Simulation summary

C15 Laves phase BaPd2 [Fd-3m], (111) surface | DFT (r2SCAN) | DFT-r2SCAN adsorption energy of atomic hydrogen: -0.84 eV | DFT-r2SCAN adsorption energy of atomic oxygen: -0.61 eV | difference in adsorption energies (H minus O) at the r²SCAN level: -0.23 eV
(210) PdTiGe surface [Pnma] | DFT (r2SCAN) | DFT-r2SCAN adsorption energy of atomic hydrogen: -0.55 eV
(210) Ru₂Si surface [Pnma] | DFT (r2SCAN) | DFT-r2SCAN adsorption energy of atomic hydrogen: -0.72 eV
(110) Ru₄VSi₃ surface [Im3̄m], slab: large | DFT (r2SCAN) | DFT-r2SCAN adsorption energy of atomic hydrogen: -0.715 eV